V2O5 (P4/n), temperature: 900, bands: hse06, carriers: electrons, doping: 19 | strained cells' levels (r2SCAN, without spin-orbit coupling) | electron DP constant: 1.9 eV
tetragonal SnAl₂MgSb₄ (I4̄, no. 82), temperature: 600, bands: hse06, carriers: electrons, doping: 19 | strained cells' levels (r2SCAN, without spin-orbit coupling) | electron DP constant: 1.9 eV
hexagonal SnRbSb (P6₃mc, no. 186), temperature: 600, bands: hse06, carriers: electrons, doping: 19 | strained cells' levels (r2SCAN, without spin-orbit coupling) | electron DP constant: 3.0 eV
tetragonal PbCaSrSe₃ (I4mm, no. 107), temperature: 600, bands: hse06, carriers: electrons, doping: 19 | strained cells' levels (r2SCAN, without spin-orbit coupling) | electron DP constant: 3.8 eV